Simulation summary

rutile GeO2 in P4_2/mnm, No. 136, germanium-site silver (AgGe), charge -1, spin 1, about D2h symmetry, nucleus: Ge with 6 O at 1.84 to 1.92 Å, 3.44 Å from the atom with the most spin, mean of 4 alike
functional: HSE06 hybrid DFT
remark: the isotropic part lacks core polarization
isotropic component of the germanium-73 hyperfine tensor: 0.47 MHz
uniaxial part (A∥ − A_iso)/2 of the Ge-73 hyperfine tensor: -0.12 MHz

Ti in P6_3/mmc, No. 194, bound vacancy–chlorine pair, Cl next to 5 Ti
functional: RPBE on rescaled r2SCAN geometries
remark: not checked against measurements
binding energy Eb between the vacancy and the Cl interstitial (zero-point vibrations omitted, positive if binding is favourable): 1.12 eV
energy released when the vacancy captures an interstitial Cl atom (positive if exothermic, with r²SCAN zero-point correction): 1.14 eV

aqueous species InI2(H2O)4⁺, distorted octahedral, singlet
functional: ωB97M-V/SMD//B3LYP-D4 with no outer waters
lowest In–I Wiberg bond index: 0.83
highest indium–iodine Wiberg bond order: 0.84
lowest In–O(H2O) WBI: 0.25
largest Wiberg index between indium and any aqua ligand: 0.26

Ti(N(CH3)2)2Cl2 adsorbed on Si-terminated C54-TiSi2(111) precovered with 7.3 CH3 per nm², 1.36 nm² cell
functional: r2SCAN+rVV10//rev-vdW-DF2
remark: the same calculation in rev-vdW-DF2 missed its lab check on clean surfaces; the surface itself rearranges; the layer rearranges into a lower form than its reference; an adsorbed state may be short-lived; the layer has a lower arrangement that the search missed; may include a further rebuilding of the surface
surface binding energy of the adsorbate, Eb (negative if bound): -0.46 eV

gaseous ScEt2(OH)⁻, doublet, rearranged, anion of: diethyl(hydroxo)scandium
functional: ωB97X-D3(BJ)
stockholder (Hirshfeld) charge on Sc: 0.14 e
unpaired spin population on scandium from Hirshfeld analysis: 0.89

reaction Mo((CH3)3CN)2(N(CH3)2)2* → Mo((CH3)3CN)2(CH3NCH2)(N(CH3)2)* + H* on Si-terminated tetragonal MoSi2(112) precovered with 2.4 N(CH3)2 per nm², 1.65 nm² cell
functional: harmonic transition-state theory on r2SCAN+rVV10//rev-vdW-DF2
remark: the same calculation in rev-vdW-DF2 missed its lab check on clean surfaces' barriers; may be too fast, as any rise to the separated fragments isn't counted
log10 of the forward rate constant in s⁻¹ at 200 °C: -7.5
log10 of the forward rate constant in s⁻¹ at 300 °C: -4.2
log10 of the forward rate constant in s⁻¹ at 400 °C: -1.8
log10 of the reactive sticking probability at 300 °C, assuming no blocking by the layer: -5.5

W/o-ZrO2/W stack in short circuit ((001)-oriented Pca2_1 film, (110)-oriented metal), 8 cation planes thick, bcc W strained to fit the film, abrupt single-domain model, polarization counted from cubic fluorite, polarized from bottom to top, with one O moved from the film's outermost layer into the electrode at the bottom interface, one per 80 Å², neutral cell, planes counted from the interface that the polarization points away from
functional: r2SCAN+rVV10
remark: not checked against measurements
Fermi-level density of states of cation layer 7: 0.0073 per eV per cation
Fermi-level density of states of cation layer 8: 0.18 per eV per cation

the reaction Co(tmeda)Cl2* → Co(tmeda)Cl* + Cl* on Co/Si-terminated CoSi(100) precovered with 2.6 N(CH3)2 per nm², 1.56 nm² cell, tmeda: tetramethylethylenediamine
functional: harmonic transition-state theory on r2SCAN+rVV10//rev-vdW-DF2
remark: the same calculation in rev-vdW-DF2 missed its lab check on clean surfaces' barriers; the energy of spin polarization is rev-vdW-DF2's; any barrier to entering the layer is left out; no saddle was found on the path; the slab's lower magnetic state isn't used; may be too fast, as any rise to the separated fragments isn't counted
log10 of the reactive sticking probability at 300 °C, assuming no blocking by the layer: 0.0

w-AlN, aluminum-site sodium (NaAl), charge +1, spin 3/2, about C3v symmetry, nucleus: Al with 4 N at 1.87 to 1.88 Å, 1.88 Å from the atom with the most spin, mean of 6 alike
functional: DD-PBE0 on HSE06 geometries
remark: the isotropic part lacks core polarization
isotropic component of the aluminum-27 hyperfine interaction: -9.10 MHz
b(²⁷Al) = (A∥ − A_iso)/2: 0.31 MHz

adsorbed CH3CH → adsorbed CH2CH + adsorbed H on η2-CuAl(001) with Al/Cu termination, lattice axes labelled so that b < c < a
functional: optB88-vdW//rev-vdW-DF2
remark: not checked against measurements
reaction energy relative to isolated adsorbed species, without coadsorbate interactions: 0.33 eV

Nb4N3 in I4/mmm, No. 139, niobium-site cadmium (CdNb), the lowest of the inequivalent sites
functional: optB86b-vdW on r2SCAN geometries
remark: not checked against measurements
defect formation energy of dissolved Cd, chemical potentials fixed by bulk Cd and bulk Nb: 3.42 eV

a-GaZnO (Ga:Zn = 5:1), Ga atom (bonded to 4 O; 2.39 Å from the defect) at an O vacancy holding two H (charge +2; as one H on metal and a hydroxyl; the missing O was bonded to 2 Ga and 1 Zn; nearest metals Ga at 1.8 Å, Ga at 2.1 Å, Zn at 2.5 Å, Ga at 2.9 Å and Ga at 3.1 Å)
functional: LAK on r2SCAN geometries
remark: such values missed their lab check; a learned potential made the glass
⁷¹Ga quadrupole coupling constant (C_Q): 16.0 MHz

HCO(ads) → CO(ads) + H(ads) on Al-terminated NiAl(100)
functional: rev-vdW-DF2
remark: this method missed its lab check
intrinsic activation energy of the surface step, from the adsorbed reactant: 1.84 eV

the aqueous cleavage of the Ge-O bond of Ge(GeH3)(OH)2-OGeH3 (a cluster model of germanium's native oxide) by F⁻, 3 further explicit waters, etchant at 1 mol/L, associative path
functional: ωB97M-V/SMD//B3LYP-D4
remark: this method missed its lab check
Δ‡G at 25 °C (greatest increase from the reactants or any preceding local minimum): 76.8 kJ mol⁻¹
log10 of the pseudo-first-order Eyring rate constant per bond in s⁻¹ at 25 °C and 1 mol/L etchant: -0.7
log10 of the bimolecular Eyring rate constant per bond (L mol⁻¹ s⁻¹, 25 °C, dilute limit): -0.7

P-4m2 phase of GaAlAs2 with selenium substituted for 3.12% of its arsenic atoms (6.8×10²⁰ dopants per cm³), ordered alloy, periodic array of neutral dopants, at the undoped r2SCAN lattice, no spin-orbit coupling
functional: r2SCAN meta-GGA
remark: not checked against measurements; the sampled k-points may miss some valleys
EF − EC (undoped host with the same number of electrons in jellium): 0.434 eV

gaseous AgCp, name: (cyclopentadienyl)silver
functional: binary-encounter-Bethe (BEB) theory on G0W0 levels//ωB97X-D3(BJ)
remark: not checked against measurements
σ_ion (total, electron impact, 50 eV): 18.5 Å²
σ_ion (total, electron impact, 70 eV): 19.3 Å²
σ_ion (total, electron impact, 100 eV): 18.7 Å²
σ_ion (total, electron impact, 200 eV): 15.0 Å²
σ_ion (total, electron impact, 500 eV): 8.90 Å²
σ_ion (total, electron impact, 1000 eV): 5.43 Å²